AlIn<sub>2</sub>NP<sub>2</sub>(010) slab in Imm2, #44, 3.9 Å slab; hybrid DFT (HSE06); calculated smallest direct gap 1.354 eV